Calculations on the initial uptake of MoOF4 after the inhibitor bis(dimethylamino)dimethylsilane (100 Pa; a layer with a one-molecule gap in each cell wherever it stays) on bare TiN(100) versus amorphous SiO2 with 4.1 OH per nm² (under 10 Pa of precursor) with transition-state theory on optB88-vdW//r²SCAN+rVV10 (no better than guessing on published processes) (remark: r2SCAN+rVV10 missed its lab check on sticking probabilities; first steps on ideal surfaces, not a film's selectivity; one patch of a glass that a learned potential made; the slab has a lower form; this approach missed its lab check on selectivity) yield a base-10 logarithm of the TiN(100)-to-SiO2 uptake rate ratio at 250 °C of 4.5.